Calculated properties

Crystal; Symmetry; Case; Functional; Remark; Surface energy per unit area [J m⁻²]
BaMn2C2 (101); I4/mmm, No. 139; 10.2 Å film; optPBE-vdW; doubtful: it includes the strain energy of another functional's geometry; 1.57
Al2VO5; Cmcm; (001) surface, 14.3 Å film; vdW-DF-cx; doubtful: it includes the strain energy of another functional's geometry; 1.45
ordered GaP0.75Sb0.25 (100); I-42m, No. 121; 14.0 Å film; DFT (r2SCAN); doubtful: it includes the strain energy of another functional's geometry; 1.34
Co2Ag3Cu (11-20); P3m1, No. 156; 5.4 Å film; DFT (PBEsol); -; 1.32
B19 TiPt; Pmma; (110) surface, 5.9 Å film; DFT (PBEsol); -; 2.24
CrRu2Zn; P4/mmm; (110) surface, 4.1 Å film; hybrid DFT (HSE06); doubtful: it includes the strain energy of another functional's geometry; 2.47
InRhO3 (001); Pnma, No. 62; 10.5 Å film; HSE03; doubtful: it includes the strain energy of another functional's geometry; 1.55
Sc2ZrN3 (001); Immm, No. 71; 19.1 Å film; r2SCAN+D3(BJ); -; 3.17
HfTiN2; Pmmn; (010) surface, 8.7 Å film; PET-OMAD-S (machine-learned potential); -; 1.36
Mg2ZnN2 (100); I4/mmm, No. 139; 4.7 Å film; DFT (PBEsol); -; 1.82
LaYNiCu (010); Amm2, No. 38; 5.6 Å film; hybrid DFT (HSE06); doubtful: it includes the strain energy of another functional's geometry; 1.09
CaPd2Sn (10-10); P63/mmc, No. 194; 11.8 Å film; SCAN+rVV10; doubtful: it includes the strain energy of another functional's geometry; 1.37
Mg2NiSi (11-20); P63/mmc, No. 194; 4.1 Å film; hybrid DFT (HSE06); doubtful: it includes the strain energy of another functional's geometry; 1.11
Rh2Ni (010); Pmmn, No. 59; 9.2 Å film; MACE-MPA-0 (machine-learned potential); -; 2.28
AgCu7 (100); I4/mmm, No. 139; 9.1 Å film; vdW-DF3-opt2; doubtful: it includes the strain energy of another functional's geometry; 1.63
SrAgBi (11-20); R-3m, No. 166; 7.5 Å film; DFT (r2SCAN); doubtful: it includes the strain energy of another functional's geometry; 0.62